Calculated properties

wurtz-stannite AgCd₂GaS₄
functional: r2SCAN+rVV10
magnetic moment per atom: 0.00 μB/atom